Q: What does r2SCAN+rVV10 give for PbIn₂Te₄ (space group Cccm, #66)?
A: The mass per unit volume is 6.52 g/cm^3, the formation energy ΔE_cp relative to the most competing phases is 27 meV per atom and the atomization energy per atom is 3.05 eV/atom.

Q: What does r2SCAN+rVV10 give for La₃P₂S (space group Immm, #71)?
A: The mass per unit volume is 5.27 g/cm^3, the formation energy ΔE_cp relative to the most competing phases is -7 meV per atom, the atomization energy per atom is 5.90 eV/atom and the N(E_F) is 0.28 per eV per atom.

Q: What does r2SCAN give for K₃Ag₉Sb₄S₁₂ (space group I4̄, #82)?
A: The mass per unit volume is 4.70 g/cm^3, the formation energy ΔE_cp relative to the most competing phases is 7 meV per atom and the atomization energy per atom is 3.10 eV/atom.

Q: What does r2SCAN+U give for CaLaMnWO₆ (space group Pc, #7)?
A: The mass per unit volume is 6.72 g/cm^3.

Task: estimate the revTPSS result for Zr3Ga5 (space group Cmcm).
Answer: mass per unit volume 7.42 g/cm^3 and N(E_F) 0.36 per eV per atom

Q: What does r2SCAN give for kesterite Ag₂ZnSiS₄?
A: The mass per unit volume is 4.37 g/cm^3, the formation energy ΔE_cp relative to the most competing phases is -16 meV per atom and the atomization energy per atom is 3.58 eV/atom.
When Ag2ZnSiS4 (monoclinic, Pc) is measured, the density is 4.366 g/cm³ (calculated from X-ray cell).

Task: estimate the r2SCAN result for Hf₄TiC₅ (space group I4/m, #87).
Answer: mass per unit volume 11.31 g/cm^3, formation energy ΔE_cp relative to the most competing phases 35 meV per atom, atomization energy per atom 7.88 eV/atom and N(E_F) 0.12 per eV per atom

Task: estimate the r2SCAN result for K₂PtBr₄ (potassium tetrabromoplatinate(II)) (space group P4/mmm, #123).
Answer: mass per unit volume 4.13 g/cm^3, formation energy ΔE_cp relative to the most competing phases 12 meV per atom and atomization energy per atom 3.12 eV/atom

Q: What does r2SCAN+rVV10 give for Ca2HfN2 (space group P-3m1)?
A: The mass per unit volume is 5.66 g/cm^3, the formation energy ΔE_cp relative to the most competing phases is 85 meV per atom, the atomization energy per atom is 5.57 eV/atom and the N(E_F) is 0.34 per eV per atom.

Q: What does r2SCAN give for Rb3MnH5 (space group I4/mcm)?
A: The mass per unit volume is 2.79 g/cm^3, the formation energy ΔE_cp relative to the most competing phases is -16 meV per atom and the atomization energy per atom is 2.14 eV/atom.

Q: What does r2SCAN give for Tb2Fe3Al (space group R-3m)?
A: The mass per unit volume is 8.16 g/cm^3, the formation energy ΔE_cp relative to the most competing phases is 42 meV per atom and the N(E_F) is 0.69 per eV per atom.

Q: What does r2SCAN give for Ba₂In₂Sb₃ (space group C2/m, #12)?
A: The mass per unit volume is 5.67 g/cm^3, the formation energy ΔE_cp relative to the most competing phases is 43 meV per atom, the atomization energy per atom is 3.17 eV/atom and the N(E_F) is 0.18 per eV per atom.

Q: What does r2SCAN give for CaCuSi₂ (space group Cmcm, #63)?
A: The mass per unit volume is 3.81 g/cm^3, the formation energy ΔE_cp relative to the most competing phases is 39 meV per atom, the atomization energy per atom is 4.26 eV/atom and the N(E_F) is 0.26 per eV per atom.

Task: estimate the r2SCAN+rVV10 result for beta-gallium(II) sulfide.
Answer: mass per unit volume 3.91 g/cm^3, formation energy ΔE_cp relative to the most competing phases -93 meV per atom and atomization energy per atom 3.81 eV/atom
Experimentally, it has a density of 3.86 g/cm³ (298 K).

Q: What does r2SCAN give for Zr₂Co₆C (space group Fm3̄m, #225)?
A: The mass per unit volume is 8.72 g/cm^3, the formation energy ΔE_cp relative to the most competing phases is 179 meV per atom, the atomization energy per atom is 5.39 eV/atom and the N(E_F) is 0.29 per eV per atom.

Q: What does r2SCAN give for NdNiGe2 (space group Cmcm)?
A: The mass per unit volume is 7.80 g/cm^3, the formation energy ΔE_cp relative to the most competing phases is -34 meV per atom and the N(E_F) is 0.42 per eV per atom.